Calculated properties

* InGa2As3 in P3m1: GGA-PBEsol bulk modulus 63 GPa